Computed values

KCO3 [R-3c] was studied in r2SCAN (remark: doubtful: the average over energy may be far from the value at the Fermi level itself, and can even change the other way), where its density of states within about 0.2 eV of the Fermi energy equals 1.084 states/eV per atom. Sc4PAs3 [Cmmm] (-1.5% uniaxial strain along [010]) was studied in optB88-vdW, where its density of states within about 0.2 eV of the Fermi energy equals 0.133 states/eV per atom. Within GFN1-xTB (tight binding), Ge2Si2C [R3m] is found to have a density of states within about 0.2 eV of the Fermi energy of 0.082 states/eV per atom. Within GFN1-xTB (tight binding), hexagonal Zr₂Se [P6₃/mmc, #194] (remark: doubtful: it relaxed to a cell whose proportions differ from the given one's by over 8%) is found to have a density of states within about 0.2 eV of the Fermi energy of 3.872 states/eV per atom. Within SOGGA, L11 PtPd [R-3m] is found to have a density of states within about 0.2 eV of the Fermi energy of 1.855 states/eV per atom, an average Fermi velocity of 3.577 10⁵ m/s, a ħω_p (directional average) of 7.863 eV, a basal-plane Drude plasma energy ħω_p of 8.037 eV, an ωp ∥ c of 7.502 eV and a mean ρ0 × λ over crystal directions of 4.072 10⁻¹⁶ Ω m². Within LDA, rhombohedral V₂C [R-3m, #166] (cell parameters taken from Mo₂C) is found to have a density of states within about 0.2 eV of the Fermi energy of 0.980 states/eV per atom and an average Fermi velocity of 2.027 10⁵ m/s. tetragonal TiMoRu₃Co₃ [P4mm, #99] was studied in HSEsol+SOC, where its density of states within about 0.2 eV of the Fermi energy equals 0.665 states/eV per atom. cubic HfSi [Fm-3m, #225] was studied in HSE06, where its density of states within about 0.2 eV of the Fermi energy equals 0.192 states/eV per atom and its average Fermi velocity equals 5.823 10⁵ m/s.